PBE+SOC predicts that Ag3Cu3Pb2 in Pmm2, orthorhombic (keeping the Ag3Cu3Sn2 lattice) has a DOS near E_F (about ±0.2 eV) of 0.247 states/eV per atom.